| Formula | Symmetry | System | Theory | Remark | Result |
|---|---|---|---|---|---|
| Sn4SI6 | C2/m | - | r2SCAN+rVV10 | - | interlayer binding energy without relaxation of the isolated layer 26.2 meV Å⁻²; stacking period per layer in the parent crystal 6.34 Å; shortest distance between atoms in adjacent layers 3.65 Å |
| SnGaBaH | P3m1 | antisite Sn on the Ga sublattice (Sn_Ga), chemical potentials set by the host's decomposition products | r2SCAN with HSE06 band edges | further charges may be stable | energy of defect formation with the Fermi level at the gap centre 0.87 eV |
| NbGaSr2O6 | I4/m | Nb vacancy defect (Vac_Nb) | HSE06 | - | E(+3/+2) - E_VBM 0.96 eV; E_CBM - E(+3/+2) 4.00 eV; E(−1/−5) - E_VBM 1.96 eV; E_CBM - E(−1/−5) 3.00 eV |
| (LaxLu1−x)2O3 (x = 0.75) | Ia-3 | configurationally random alloy | HSE06 | - | calculated band-gap energy 4.84 eV |
| Ir3Si5 | P2_1/c | substitutional Ga impurity at the Si site (Ga_Si), 4e site at (0.45, 0.22, 0.31), most favorable growth conditions for the defect | r2SCAN with HSE06 band edges | - | formation energy at the VBM for charge state 0 0.57 eV; formation energy at the VBM for charge state -1 0.59 eV |
| In4Pt4Ba3 | Immm | (001) face, Ba-terminated, with 2 In beneath | r2SCAN | - | WF 2.39 eV |
| AuLaBaTe3 | Cmcm | (010) face, Ba-terminated, with 2 Te beneath | r2SCAN+rVV10 | - | calculated E_gap at the surface 1.11 eV |
| ZnO (zinc(II) oxide) | - | Ga–Al complex (Ga_Zn–Al_Zn) | HSE06 | - | pair binding energy (positive if bound) for (Al_Zn-Ga_Zn)⁺² from Al_Zn⁺¹ + Ga_Zn⁺¹ -0.59 eV |
| Ir2MgO6 | P4_2/mnm | (001) face, IrO2-terminated, with IrO2 beneath and, on the other side, MgO2-terminated, with IrO2 beneath | r2SCAN | - | surface energy γ̄ (mean of top and bottom surfaces) 2.15 J/m²; average isotropic surface stress (positive = tensile) -1.2 N/m |
| wurtzite AlN | P63mc | C on N's site next to interstitial H | HSE06 | C_N–H_i(+4) may not be converged; C_N(+5) may not be converged | pair binding energy (positive if bound) for Fermi energy at the valence band edge -0.28 eV |
| Cs2MoS4 (cesium tetrathiomolybdate) | Pnma | (101) face, terminated by 2 S, with Cs beneath, from the bulk band edges | r2SCAN+rVV10 | - | ionization potential (IP) 5.65 eV |
| Zn2As2O7 (zinc pyroarsenate) | C2/c | self-trapped hole polaron | r2SCAN | - | energy gain of the trapped state over the delocalized state 0.50 eV; level energy relative to the VBM (E − E_VBM) 2.01 eV; energy cost of the lattice distortion 1.51 eV |